Calculations on the reaction CH3NC(CH3)NCH2* + O* → CH3NC(CH3)NCH* + OH* on Rh(111) with rev-vdW-DF2 yield a TS C···H distance (bond cleavage) of 1.37 angstrom, a H–O distance in the transition state, forming bond of 1.28 angstrom, a transition-state imaginary-mode wavenumber with immobile slab atoms, sign dropped of 1570 cm^-1, a transition-state net Bader charge of the adsorbate of -0.85 e and a ZPE difference between transition state and initial state of -0.16 eV.
Calculations on the conversion of adsorbed CHCHCCHO and adsorbed oxygen into adsorbed CHCHCCO and adsorbed OH on Ru(10-15) with rev-vdW-DF2 yield a TS C···H distance (bond cleavage) of 1.46 angstrom, a H–O distance in the transition state, forming bond of 1.32 angstrom, a transition-state imaginary-mode wavenumber with immobile slab atoms, sign dropped of 1684 cm^-1, a transition-state net Bader charge of the adsorbate of -1.95 e and a ZPE difference between transition state and initial state of -0.20 eV.
Calculations on CHCHCHCHC* → CCHCHCHC* + H* on Ir(111) with rev-vdW-DF2 yield a TS C···H distance (bond cleavage) of 1.32 angstrom, a transition-state imaginary-mode wavenumber with immobile slab atoms, sign dropped of 209 cm^-1, a transition-state net Bader charge of the adsorbate of -0.56 e and a ZPE difference between transition state and initial state of -0.13 eV.
With rev-vdW-DF2, we obtain for the reaction Pt(CH3)2(cod)* → Pt(CH2)(CH3)(cod)* + H* on Si-terminated PtSi(011) (axes b < a < c) (cod: 1,5-cyclooctadiene) (remark: it probably has a faster way to split) a TS C···H distance (bond cleavage) of 2.02 angstrom, a transition-state imaginary-mode wavenumber with immobile slab atoms, sign dropped of 472 cm^-1, a transition-state net Bader charge of the adsorbate of -1.50 e and a ZPE difference between transition state and initial state of -0.17 eV.
With rev-vdW-DF2, we obtain for CH3C(C)O* → CH2C(C)O* + H* on Mo(321) a TS C···H distance (bond cleavage) of 1.46 angstrom, a transition-state imaginary-mode wavenumber with immobile slab atoms, sign dropped of 879 cm^-1, a transition-state net Bader charge of the adsorbate of -1.63 e and a ZPE difference between transition state and initial state of -0.14 eV.
Calculations on the reaction CH3CCHC* → CH2CCHC* + H* on Co(0001) with rev-vdW-DF2 yield a TS C···H distance (bond cleavage) of 1.56 angstrom, a transition-state imaginary-mode wavenumber with immobile slab atoms, sign dropped of 943 cm^-1, a transition-state net Bader charge of the adsorbate of -0.98 e and a ZPE difference between transition state and initial state of -0.14 eV.
Calculations on the conversion of adsorbed CH3N(C)CH2CCH2 and adsorbed oxygen into adsorbed CH3N(C)CH2CCH and adsorbed OH on Ni(111) with rev-vdW-DF2 yield a TS C···H distance (bond cleavage) of 1.39 angstrom, a H–O distance in the transition state, forming bond of 1.31 angstrom, a transition-state imaginary-mode wavenumber with immobile slab atoms, sign dropped of 1468 cm^-1, a transition-state net Bader charge of the adsorbate of -1.32 e and a ZPE difference between transition state and initial state of -0.12 eV.
With rev-vdW-DF2, we obtain for CH3NH* → CH2NH* + H* on W(110) a TS C···H distance (bond cleavage) of 1.50 angstrom, a transition-state imaginary-mode wavenumber with immobile slab atoms, sign dropped of 1091 cm^-1, a transition-state net Bader charge of the adsorbate of -0.79 e and a ZPE difference between transition state and initial state of -0.16 eV.
With rev-vdW-DF2, we obtain for dissociation of adsorbed cyclo[CH2CH2CH2CH2CH2CH] into cyclo[CH2CH2CH2CH2CHCH]* and H* on Cu(111) a TS C···H distance (bond cleavage) of 1.45 angstrom, a transition-state imaginary-mode wavenumber with immobile slab atoms, sign dropped of 893 cm^-1, a transition-state net Bader charge of the adsorbate of -0.14 e and a ZPE difference between transition state and initial state of -0.15 eV.